Calculated properties

| Compound | Space group | Method | Remark | ΔH$_{mix}$ relative to Mg$_2$InBi (P4/mmm) and Cd$_2$InBi (P4/mmm) [meV per atom] |
|---|---|---|---|---|
| Mg$_3$CdIn$_2$Bi$_2$ | Fmmm | optB88-vdW | doubtful: it includes the strain energy of another functional's geometry | -6.141 |
| MgCdInBi | Pmmm | HSE12s | doubtful | -19.04 |